Crystal & Symmetry & System & Method & Remark & Cleavage energy [J/m²] \\
\hline
beta-InSe & - & freestanding sheet, 1 monolayer & PBE+D3(BJ) & - & 0.30 \\
HfTaSe$_4$ & No. 12 & freestanding sheet, 2 ML & PBE+D3(BJ) & - & 0.55 \\
ScVTe$_{10}$ & No. 38 & freestanding sheet, 1 monolayer & PBE+D3(BJ) & doubtful & 0.37 \\
3R-WS2 & R3m & sheet, 1 layer & MACE-MPA-0+D3(BJ) (machine-learned potential) & - & 0.54 \\
BiSbTe3 & P2/m & sheet, 1 layer & PBE+D3(BJ) & - & 0.45 \\
GeSb$_2$Se$_2$Te$_2$ & No. 160 & freestanding sheet, 2 ML & rev-vdW-DF2 & - & 0.38 \\
CdPbO$_2$ & No. 99 & freestanding sheet, 1 monolayer & rev-vdW-DF2 & - & 0.32 \\
ordered Hf$_{0.75}$Zr$_{0.25}$S$_2$ & No. 12 & freestanding sheet, 1 monolayer & PBE+D3(BJ) & - & 0.40 \\